Calculated properties

r2SCAN ΔSCF on r2SCAN+rVV10 geometries run on clean Ru(0001) surface, surface Ru atom (bonded to 9 Ru, and to C of the adsorbate; 0.1 Å above the adsorbate-free surface's top heavy atom) beside intact adsorbed hexafluoroacetylacetone (enol), surface coverage 0.99 nm⁻² (remark: its lab check passed, but had no case like this) finished: Ru 3d5/2 core-level binding energy relative to EF (calibrated against one experimental peak) = 279.61 eV, Ru 3d5/2 binding energy shift relative to the substrate peak = -0.38 eV, Ru 3d5/2 core-level shift excluding final-state screening, relative to the same line of the substrate = -0.35 eV, final-state contribution to the Ru 3d5/2 core-level shift relative to the substrate peak = -0.03 eV